First-principles data

Q: What does r²SCAN give for Cd2 Pb4 Se3 Te3 (Cm) (external pressure of 3 GPa)?
A: The calculated lowest direct bandgap is 0.996 eV.

Task: estimate the r2SCAN+rVV10 result for Hf1 S6 Sn1 Ti1 (R-3).
Answer: atomic volume 21.8 Å^3/atom

Q: What does r²SCAN give for Al1 Bi1 O3 (C2/m) (-1% (001) biaxial strain)?
A: The onset energy of strong light absorption (abs. coeff. 10/μm) is 3.709 eV, the R(589 nm) is 16.75 %, the 589 nm refractive index is 2.385, the imaginary refractive index (589 nm) is 0.000, the 193 nm refractive index is 1.993 and the imaginary refractive index (193 nm) is 1.294.

Q: What does r²SCAN give for CoZnAl2 (Cmcm)?
A: The density of states within about 0.2 eV of the Fermi energy is 0.310 states/eV per atom, the DOS spin polarization near EF is 7.24 %, the G_Hill is 66.40 GPa, the polycrystalline Young's modulus (Hill) is 167.6 GPa, the largest atomic spin magnetic moment is 0.565 μ_B and the Poisson's ratio (Voigt–Reuss–Hill average) is 0.262.

Q: What does LDA give for Ga2 Mn2 Si1 (P-3m1) (-3% (0001) biaxial strain)?
A: The density of states within about 0.2 eV of the Fermi energy is 0.834 states/eV per atom, the DOS spin polarization near EF is -19.69 %, the largest atomic spin magnetic moment is 1.221 μ_B, the E_MCA (positive: easy axis, negative: easy plane) is 0.082 meV per atom, the magnetocrystalline anisotropy energy per unit volume (positive values favor an easy axis) is 1.037 MJ/m³ and the M_orb for the most magnetic atomic species is 0.030 μ_B.

Task: estimate the r²SCAN result for Hf2 Hg3 Rh1 (P4mm).
Answer: enthalpy of formation -0.23 eV per atom

Q: What does rVV10 give for C2H8CdI2N4Se2 (P21/c)?
A: The lowest zone-center optical phonon frequency (negative if imaginary) is 16.09 cm^-1.

Task: estimate the HSE06 result for In3 La4 (R-3).
Answer: enthalpy of formation -0.54 eV per atom